Simulation summary

1. (11-20) FePtNi surface (No. 156), 5.3 Å thick layer: DFT-LDA electron work function 4.70 eV
2. (110) delta-TiN surface, 7.4 Å thick layer: DFT-LDA density of states N(E) averaged over approximately E$_F$ ± 0.2 eV 0.509 states/eV per atom
3. Cd$_2$SeS (No. 160): Stillinger-Weber (force field) cell volume per atom 26.2 Å³ per atom
4. Zr, (11-20)-oriented film, thickness: approx. 8 Å: GGA-PBEsol density of states N(E) averaged over approximately E$_F$ ± 0.2 eV 1.201 states/eV per atom
5. Al2SSe (P-6m2): r2SCAN+D4 calculated E$_{gap}$ 1.61 eV
6. (010) HfZr$_5$N$_6$ surface (No. 12), 4.8 Å thick layer: GGA-PBEsol electron work function 3.19 eV
7. PdAl2 (Fm-3m), (111) surface, 17.2 Å film: AM05 density of states N(E) averaged over approximately E$_F$ ± 0.2 eV 0.382 states/eV per atom
8. TiSnSe (No. 156): DFT-LDA density of states N(E) averaged over approximately E$_F$ ± 0.2 eV 0.603 states/eV per atom, Fermi-surface average of v$_F$ 4.034 10⁵ m/s
9. Bi2Te2Se (R-3m), sheet, 3 layers: SevenNet-0+D3(BJ) (machine-learned potential) cleavage energy 0.39 J/m²
10. (100) In$_5$P$_3$Sb$_2$ surface (No. 44), 4.3 Å thick layer: r2SCAN+D3(BJ) calculated E$_{gap}$ 1.80 eV
11. CsCl-type LiHg (No. 221), neutral V$_{\mathrm{Hg}}$, lithium-rich, 32 atoms/cell: r²SCAN defect formation enthalpy ΔH$_f$ 0.13 eV
12. (001) LaTiGe$_2$ surface (No. 63), 10.4 Å thick layer: DFT-LDA density of states N(E) averaged over approximately E$_F$ ± 0.2 eV 1.031 states/eV per atom